DFT results

At the DFT-LDA level, a sheet of CuI (P4/nmm) (2 layers) shows an ionization potential (IP) of 4.82 eV. Experiment gives CuI (F-43m) an ionisation energy of 6 eV (photoemission threshold). At the PBE0@PBE level, an atomically thin sheet of monoclinic Bi₅SbTe₉ (Cm) (number of layers: 1) shows an ionization potential (IP) of 5.81 eV. At the GGA-PBE level, a (100) slab of orthorhombic CSi₃ (Fmm2) (slab thickness = 10.2 Å) shows an ionization potential (IP) of 4.95 eV. According to PBE+D3(BJ), a (112̄0) slab of rhombohedral RbLaO₂ (R3̄m) (slab thickness = 7.5 Å) has an ionization potential (IP) of 3.22 eV. At the r2SCAN+rVV10 level, a (112̄0) slab of hexagonal HCdOCl (P6₃mc) (slab thickness = 9.1 Å) shows an ionization potential (IP) of 7.31 eV. At the r2SCAN+D3(BJ) level, an atomically thin sheet of rhombohedral BiSbSTe₂ (R3m) (thickness of 2 layers) (remark: doubtful) shows an ionization potential (IP) of 4.95 eV. At the HSE06@PBE level, a (112̄0) slab of A-type La₂O₃ (slab thickness = 9.8 Å) shows an ionization potential (IP) of 4.97 eV. According to GGA-PBEsol, the (10-10) surface of wurtzite AlN (P63mc) (5.4 Å film) has an ionization potential (IP) of 5.73 eV. Experiment gives AlN (P63mc) an ionisation energy of 9.5 eV (air-exposed epitaxial film, unchanged after sputter and anneal, synchrotron ARUPS).